NiGaGe (P4/nmm)
functional: DFT-r2SCAN
formation energy per atom: -0.21 eV/atom

YB2C2 (I4/mcm)
functional: PET-OMAD-S (machine-learned potential)
formation energy per atom: -0.49 eV/atom

LaCd2 (P6/mmm)
functional: BEEF-vdW
formation energy per atom: -0.37 eV/atom

BeMg3SeTe3 (P3m1)
functional: PET-MAD-S 1.6 (machine-learned potential)
formation energy per atom: -0.97 eV/atom

KNa3Te2 (P-4m2)
functional: AM05
formation energy per atom: -0.94 eV/atom

Ba2GeI6 (R-3m)
functional: PET-OMAD-S+D3(BJ) (machine-learned potential)
formation energy per atom: -1.55 eV/atom

NaInSe2 (P-3m1)
functional: DFT-r2SCAN
formation energy per atom: -1.00 eV/atom

Ba2ZnP2 (Ibam)
functional: DFT-HSE06
formation energy per atom: -1.04 eV/atom